{"formula": "In7AlN8", "sg": "P3m1", "case": "neutral oxygen in an interstitial position, 48-atom cell, from the pure elements", "xc": "SCAN", "remark": "doubtful: it includes the strain energy of another functional's geometry", "formation energy [eV]": -1.27}
{"formula": "Ta2C", "sg": "P-31m", "case": "(10-10) face, 12.4 Å film", "xc": "r²SCAN", "mean NN distance [Å]": 2.136, "slab thickness between the outermost nuclei [Å]": 10.71, "shortest interatomic distance [Å]": 2.066}
{"formula": "Ra2ScPtO6", "sg": "Fm-3m", "case": "platinum-site iridium, 1 in 4", "xc": "PBEsol", "maximum local spin moment [μ_B]": 0.992}
{"formula": "LaPd2Au", "sg": "Pmma", "xc": "HISS", "near-Fermi-level density of states (DOS, window half-width ≈ 0.2 eV) [states/eV per atom]": 0.241}